Computed values

Na3AsSe3 (P213), (100) surface by r2SCAN+rVV10 -> ionization potential 4.91 eV
half-Heusler LuPtSb (F-43m), elements: metals by DFT (r2SCAN) (remark: another defect is cheaper) -> lowest E_f (antisite pair) 4.95 eV
Ba40RuBi16O15 (I4mm, tetragonal) by r2SCAN+rVV10 -> V/N 34.0 A^3/atom
ordered Cd0.75Zn0.25O (Pmn2_1, orthorhombic) by DFT (r2SCAN) -> V/N 15.0 A^3/atom
Zr5Ta4C5N4 (01-12) surface (R-3m, rhombohedral) by DFT (r2SCAN) -> work function Φ 3.38 eV
orthorhombic Sc2W3O12 (100) surface by DFT (r2SCAN) -> specific surface energy 0.40 J/m²
Hf2N2Po (P42/nmc) by r2SCAN, from the elastic constants -> longitudinal sound velocity vl (polycrystalline average) 4.24 km s⁻¹, transverse elastic wave velocity vt of the polycrystalline material 2.12 km s⁻¹, Debye temperature θD calculated from elastic constants 249 K
V2O3 (Ia-3) by hybrid DFT (HSE06) -> enthalpy of formation -2.78 eV per atom; vs expt.: V2O3 (R-3c): formation enthalpy = -1219 kJ/mol (298 K)
Sr2Mg2CuAs3 (P63/mmc) by r2SCAN+rVV10 -> net magnetization 0.00 μB per atom
Ag2CdSnTe3S (Cm, monoclinic) by r2SCAN+rVV10 -> enthalpy of formation -0.26 eV per atom
α-cristobalite SiO2 (P4_12_12, tetragonal) by DFT (r2SCAN) -> D_calc 2.31 g/cc, cohesive energy per atom 6.46 eV per atom; vs expt.: density = 2.26 g/cm³ (cristobalite, X-ray density, phase in fly ash sintered at 1200 C, X-ray diffraction), cohesive energy = 1855.3 kJ/mol, or 6.4095 eV per atom (α-cristobalite, 298 K, enthalpy of atomisation from thermochemical data)
Cs4RbLi4Te4 (I4/mmm) by r2SCAN+rVV10 -> average surface energy of the equilibrium crystal shape 0.18 J/m², largest {hkl} Wulff area fraction 59 %, equilibrium crystal shape (ECS) flatness 2.92, elongation of the equilibrium crystal habit 1, equilibrium morphology sphericity 0.75, nanoparticle formation energy (size 5 nm) -1.077 eV per atom
ordered MgIn2Se0.5S3.5 (Cm, monoclinic) by r2SCAN+rVV10 -> modulus of elasticity in shear 28 GPa, modulus of elasticity in tension 74 GPa
MgTa2O6 (P-31m, trigonal) by DFT (r2SCAN) -> D_calc 7.65 g/cc, ΔE vs. competing phases 91 meV per atom, cohesive energy per atom 6.87 eV per atom
CsRb3InHf2ZrSbO12 (P3m1, trigonal) by DFT (PBEsol) -> modulus of elasticity in shear 62 GPa, modulus of elasticity in tension 163 GPa
Ru3Nb5O16 (012) surface (P1, triclinic) by DFT (r2SCAN) -> specific surface energy 1.21 J/m²
ordered In0.2Ga0.8Sb (I-4, tetragonal) by hybrid DFT (HSE06) -> V/N 30.0 A^3/atom
LaTcRuSi2 (I-4m2, tetragonal) by DFT (r2SCAN) -> mean energy for a set of vacant lattice sites 2.88 eV
La2CdO2Se2 (P4_2/nmc, tetragonal) by DFT (r2SCAN) -> bulk modulus 69 GPa
Ta5C4H (I4/m, tetragonal) by DFT (r2SCAN) -> enthalpy of formation -0.63 eV per atom
RbBe2Al7V2O18 (R-3m, rhombohedral) by DFT (r2SCAN) -> net magnetization 0.00 μB per atom
LiGaSi2O6 (P2_1/c, monoclinic) by DFT (r2SCAN) -> D_calc 3.77 g/cc, ΔE vs. competing phases 12 meV per atom, cohesive energy per atom 5.79 eV per atom
Zr32BC24N7 (Pmmm, orthorhombic) by DFT (r2SCAN) -> V/N 12.9 A^3/atom
ZnIn2SnSb4 (I-42m, tetragonal) by r2SCAN+rVV10 -> net magnetization 0.00 μB per atom